- rhombohedral Cu<sub>2</sub>Pt<sub>6</sub>Ca<sub>3</sub>Sr (No. 160): r²SCAN+SOC (remark: doubtful: it includes the strain energy of another functional's geometry) energy of mixing from Ca2Pt3Cu and Sr2Pt3Cu in the R-3m structure 5.086 meV/atom